Computed values

(1 0 0) CaGa2Al2 surface (space group P4/nmm), 8.6 Å film / HSE06 / N(E) within ~0.2 eV of EF 0.288 states/eV per atom
(0 1 0) Pd2NiTe2 surface (space group Ibam), 16.9 Å film / r²SCAN / N(E) within ~0.2 eV of EF 0.530 states/eV per atom
ScGaAl, (001) film, about 8 Å thick (on the ordered crystal's own axes), with Ge for the outermost Ga / LDA (remark: doubtful) / N(E) within ~0.2 eV of EF 0.681 states/eV per atom
Na (space group Im-3m), (111) surface, 4.8 Å film / mBEEF (remark: doubtful) / N(E) within ~0.2 eV of EF 0.549 states/eV per atom